DFT results

- P-6m2 WN(10-10) on Pbcn CaB2O4(001): r2SCAN+rVV10 (remark: this method failed a lab check: work of separation) W<sub>sep</sub> 0.69 J/m²
- Cmcm NbB(111) on Cmcm Ta3N5(001): r2SCAN+rVV10 shortest interatomic distance across the interface 1.51 Å, interface dipole Δ 0.86 eV
- film of a-SiO<sub>0.8</sub>N<sub>0.8</sub> on 3C-SiC: r2SCAN with hybrid band edges (remark: a learned potential made the glass; this method failed its lab check) conduction band offset (CBO, SiO0.8N0.8 relative to 3C-SiC) 3.466 eV, valence band offset (VBO, hole barrier) 0.74 eV
- interface of AlAs with InAlP (In content 68.75%), (001) orientation, at the in-plane lattice constant of GaAs: HSE06 + SOC conduction band offset (In<sub>0.6875</sub>Al<sub>0.3125</sub>P relative to AlAs) 0.148 eV, valence band offset (AlAs relative to In<sub>0.6875</sub>Al<sub>0.3125</sub>P) 0.017 eV, calculated band gap of AlAs 1.971 eV, calculated band gap of In<sub>0.6875</sub>Al<sub>0.3125</sub>P 2.137 eV